Crystal & Space group & Theory & Remark & Result \\
\hline
Ba(IO3)2 & Cm & optB86b-vdW & - & energy above competing phases 41 meV/atom \\
Ca5MgP4 & P21/m & r2SCAN+rVV10 & - & energy above competing phases 10 meV/atom \\
ordered In$_{0.5}$Ga$_{0.5}$S & P$\bar{1}$ & r2SCAN+rVV10 & - & energy above competing phases 46 meV/atom \\
Th$_5$Si$_4$Te$_3$ & R3m & DFT (r2SCAN) & with spin-orbit coupling & energy above competing phases 41 meV/atom \\
AlScF$_6$ & P312 & DFT (r2SCAN) & - & energy above competing phases 27 meV/atom \\
Pb$_2$GeS$_4$ & C2/c & r2SCAN+rVV10 & - & energy above competing phases 92 meV/atom \\
YPaIr2Ge4 & Immm & DFT (r2SCAN) & - & energy above competing phases -12 meV/atom; states at Fermi level 0.38 per eV per atom \\
NiZnLa$_2$O$_6$ & R$\bar{3}$ & DFT (r2SCAN) & - & energy above competing phases -34 meV/atom \\
GaCaBr$_3$ & R$\bar{3}$ & vdW-DF3-opt2 & - & energy above competing phases 28 meV/atom \\
NbMg$_2$N$_3$ & P$\bar{1}$ & DFT (r2SCAN) & - & energy above competing phases 16 meV/atom \\
Mg3Pd2AuH3 & Pmmm & DFT (r2SCAN) & - & energy above competing phases 38 meV/atom; states at Fermi level 0.19 per eV per atom \\
SnAlSbO$_6$ & P312 & DFT (r2SCAN) & - & energy above competing phases 44 meV/atom \\
AlBeBaI$_7$ & P1 & r2SCAN+rVV10 & - & energy above competing phases 42 meV/atom \\
NbGaOCl$_5$ & P$\bar{1}$ & r2SCAN+D4 & - & energy above competing phases 47 meV/atom \\
MoBiYO$_6$ & Pca2$_1$ & DFT (r2SCAN) & - & energy above competing phases 22 meV/atom \\
In$_2$Au$_2$La & P4/nmm & DFT (r2SCAN) & - & energy above competing phases 20 meV/atom; states at Fermi level 0.55 per eV per atom \\
Ag$_6$PdNa & Fm$\bar{3}$m & DFT (r2SCAN) & - & energy above competing phases 41 meV/atom; states at Fermi level 0.26 per eV per atom \\
LaNiAsN & P4/nmm & DFT (r2SCAN) & - & energy above competing phases -28 meV/atom; states at Fermi level 0.33 per eV per atom \\
RhZn2 & I4/mmm & DFT (r2SCAN) & - & energy above competing phases 55 meV/atom; states at Fermi level 0.24 per eV per atom \\
palladium hydride & P3m1 & DFT (r2SCAN) & - & energy above competing phases 29 meV/atom; states at Fermi level 0.22 per eV per atom \\
PdAgRb$_3$O$_4$ & Cmcm & DFT (r2SCAN) & - & energy above competing phases 6 meV/atom; cohesive energy 3.31 eV/atom \\
strontium iodide & Pbcn & r2SCAN+rVV10 & - & energy above competing phases 30 meV/atom \\
PrPd2Bi & Fm-3m & DFT (r2SCAN) & - & energy above competing phases 111 meV/atom; states at Fermi level 0.32 per eV per atom \\
ordered CuSe$_{0.5}$S$_{0.5}$ & P3m1 & DFT (r2SCAN) & - & energy above competing phases 35 meV/atom; states at Fermi level 0.74 per eV per atom \\
N$_2$O$_4$Cl$_2$F$_4$ & Pm & r2SCAN+D4 & - & energy above competing phases 42 meV/atom \\
RbCuTiTe3 & C2221 & DFT (r2SCAN) & - & energy above competing phases 31 meV/atom \\
BeNb$_2$Ge & P2$_1$/m & DFT (r2SCAN) & - & energy above competing phases -42 meV/atom; states at Fermi level 0.22 per eV per atom \\
Li$_3$ScB$_2$O$_6$ & P$\bar{3}$ & DFT (r2SCAN) & - & energy above competing phases 23 meV/atom \\
V$_5$Tl$_3$O$_{14}$ & P31m & DFT (r2SCAN) & - & energy above competing phases 32 meV/atom \\
TiPd$_2$Te$_2$ & I$\bar{4}$2d & r2SCAN+rVV10 & - & energy above competing phases 28 meV/atom \\
potassium difluoroiodate & Pca2$_1$ & DFT (r2SCAN) & - & energy above competing phases -44 meV/atom \\
Li$_5$KSe$_3$ & Amm2 & r2SCAN+rVV10 & - & energy above competing phases 27 meV/atom \\